1. α-cristobalite SiO2(101) with 4.9 single silanols per nm², then modified (added HCl: 1.2 per nm²), recoil ejection of Cl from the surface, kick along the outward normal to the Cl atom, which has no covalent bonds to the surface and is outermost, 1.63 nm² cell at 0 K, one trajectory after a recoil of 6.161 eV: r2SCAN molecular dynamics upward displacement of the Cl atom at 8.8 fs 0.50 Å, upward displacement of the Cl atom at 19.3 fs 1.08 Å, upward displacement of the Cl atom at 28.3 fs 1.54 Å, upward displacement of the Cl atom at 38.8 fs 2.04 Å, upward displacement of the Cl atom at 49.3 fs 2.51 Å, upward displacement of the Cl atom at 61.3 fs 3.03 Å
2. initially clean Cu(111) surface with Cl at a coverage of 6.1 × 10¹⁴ cm⁻², recoil ejection of Cl from the surface, outermost Cl atom with 3 Cl-Cu bonds to the surface, 3.812 eV recoil along the outward surface normal, 0.66 nm² cell, 0 K, single trajectory: r2SCAN molecular dynamics upward displacement of the Cl atom at 13.27 fs 0.58 Å, upward displacement of the Cl atom at 24.9 fs 1.03 Å, upward displacement of the Cl atom at 41.75 fs 1.55 Å, upward displacement of the Cl atom at 63.04 fs 2.08 Å, upward displacement of the Cl atom at 84.55 fs 2.52 Å
3. hydroxylated monoclinic HfO2(-111), with 2.3 terminal OH and 2.3 bridging OH per nm², then modified (OH replaced by Cl: 3.1 per nm²), recoil ejection of Cl from the surface, T = 0 K, cell area A = 1.31 nm², E<sub>recoil</sub> = 6.889 eV, outward and ⊥ surface, Cl bound to 2 substrate Hf atoms, height −0.28 Å relative to the topmost atom, single trajectory: r2SCAN molecular dynamics (remark: the fragment may still share charge with the slab where its flight was stopped) upward displacement of the Cl atom at 80.75 fs 3.53 Å
4. initially bare TiN(100), then modified (N replaced by 3 Cl: 1.4 per nm²), recoil ejection of Cl from the surface, kick along the outward normal to the Cl atom, which has 1 Cl-Ti bond to the surface and is outermost, 0.71 nm² cell at 0 K, one trajectory after a recoil of 4.37 eV: r2SCAN molecular dynamics (remark: the fragment may still share charge with the slab where its flight was stopped) upward displacement of the Cl atom at 10.64 fs 0.50 Å, upward displacement of the Cl atom at 23.6 fs 1.03 Å, upward displacement of the Cl atom at 39.05 fs 1.57 Å, upward displacement of the Cl atom at 55.89 fs 2.06 Å, upward displacement of the Cl atom at 72.73 fs 2.50 Å
5. β-Si3N4(0001) with 6.0 Cl and 6.0 NH per nm², recoil ejection of Cl from the surface, 1.50 nm² slab at 0 K, outermost Cl with 1 bond to substrate Si, launched at 5.867 eV along the outward normal, single run: r2SCAN molecular dynamics (remark: the fragment may still share charge with the slab where its flight was stopped) upward displacement of the Cl atom at 10.3 fs 0.56 Å, upward displacement of the Cl atom at 20.8 fs 1.06 Å, upward displacement of the Cl atom at 32.8 fs 1.54 Å, upward displacement of the Cl atom at 46.3 fs 2.00 Å, upward displacement of the Cl atom at 64.3 fs 2.53 Å
6. Si(100)-(2×1), with one OH and one H on each dimer, and every OH on the same side of the row, then modified (OH replaced by Cl: 3.4 per nm²), recoil ejection of Cl from the surface, kick along the outward normal to the Cl atom, which has 1 Cl-Si bond to the surface and is outermost, 1.18 nm² cell at 0 K, one trajectory after a recoil of 5.035 eV: r2SCAN molecular dynamics upward displacement of the Cl atom at 10.18 fs 0.51 Å, upward displacement of the Cl atom at 22.53 fs 1.04 Å, upward displacement of the Cl atom at 37.93 fs 1.57 Å, upward displacement of the Cl atom at 55.53 fs 2.03 Å, upward displacement of the Cl atom at 79.73 fs 2.52 Å, upward displacement of the Cl atom at 108.33 fs 3.00 Å
7. Si0.5Ge0.5(100)-(2×1), with one H on each dimer atom, then modified (H replaced by Cl: 6.5 per nm²), recoil ejection of Cl from the surface, 1.22 nm² slab at 0 K, outermost Cl with 1 bond to substrate Ge, launched at 4.014 eV along the outward normal, single run: r2SCAN molecular dynamics upward displacement of the Cl atom at 13.19 fs 0.58 Å, upward displacement of the Cl atom at 25.17 fs 1.02 Å, upward displacement of the Cl atom at 43.24 fs 1.55 Å, upward displacement of the Cl atom at 66.26 fs 2.05 Å, upward displacement of the Cl atom at 94.08 fs 2.53 Å